Simulation summary

PET-MAD-S 1.6 (machine-learned potential) gives Zr<sub>2</sub>AlC in R-3m a cell volume per atom of 17 Å³/atom.

PBEsol gives Ta<sub>2</sub>Mo<sub>3</sub>Ni in R-3m a lowest Γ-point phonon frequency excluding acoustic modes (imaginary reported as negative) of 88.87 cm-1, an ab-plane electron-phonon resistivity at room temperature of 67.27 μΩ cm, a phonon-limited resistivity along the c axis at room temperature of 80.90 μΩ cm, a dimensionless electron–phonon coupling λ<sub>el</sub>-ph of 0.956 and a mean free path l<sub>e</sub> of conduction electrons at room temperature of 1.508 nm.

r2SCAN+D3(BJ) gives GeGaSbSe in P3m1 a hole effective mass m<sub>h</sub>* harmonically averaged over directions of 0.258 m_e.

vdW-DF3-opt2 predicts that Rb<sub>2</sub>ZrClI<sub>3</sub>Br<sub>2</sub> in Cm (+2% uniaxial strain along [001]) has a cell volume per atom of 37 Å³/atom.

GFN1-xTB (tight binding) gives ordered Ge<sub>0.2</sub>Si<sub>0.8</sub> in C2/m a cell volume per atom of 22 Å³/atom.

MACE-MPA-0 (machine-learned potential) gives Hg<sub>3</sub>Mg<sub>3</sub>Se<sub>5</sub>Te in P3m1 a C<sub>44</sub> of 13.37 GPa, a polycrystalline Poisson's ratio ν (Hill average) of 0.337, a longitudinal wave velocity of the polycrystalline aggregate of 3.252 km s⁻¹, a speed of sound (shear waves, polycrystal) of 1.613 km s⁻¹ and a θ<sub>D</sub> from the mean sound velocity of 173.0 K.

HSE06+D3(BJ) predicts that NiPt<sub>2</sub>Se<sub>6</sub> in R-3 has a cell volume per atom of 18 Å³/atom.

PBEsol predicts that ordered CaIn<sub>0.5</sub>Ga<sub>0.5</sub>N in P4mm (at 9 GPa) has a lowest Γ-point phonon frequency excluding acoustic modes (imaginary reported as negative) of 119.2 cm-1.